DFT results

r²SCAN run on BaSrZn₄ in Immm finished: theoretical density = 5.060 g/cm^3, avg. NN distance r_NN = 2.879 angstrom, a-axis lattice constant = 4.563 angstrom, lattice parameter b = 7.863 angstrom, cell parameter along the c axis = 8.899 angstrom, mean distance between the zinc site and the 3 closest atoms = 2.629 angstrom
r²SCAN run on SrMgAgAl₂ in Imm2 finished: theoretical density = 3.890 g/cm^3, avg. NN distance r_NN = 2.822 angstrom, a-axis lattice constant = 4.423 angstrom, lattice parameter b = 4.557 angstrom, cell parameter along the c axis = 11.60 angstrom, mean distance between the silver site and the 5 closest atoms = 2.722 angstrom
r²SCAN run on V₂GeSn in Pmm2 finished: theoretical density = 6.302 g/cm^3, avg. NN distance r_NN = 2.603 angstrom, a-axis lattice constant = 2.985 angstrom, lattice parameter b = 4.249 angstrom, cell parameter along the c axis = 12.18 angstrom, mean distance between the vanadium site and the 4 closest atoms = 2.529 angstrom
r²SCAN run on IrTaO₄ in I4₁md finished: theoretical density = 10.66 g/cm^3, avg. NN distance r_NN = 1.970 angstrom, a-axis lattice constant = 6.756 angstrom, cell parameter along the c axis = 5.970 angstrom, mean distance between the iridium site and the 6 closest atoms = 2.041 angstrom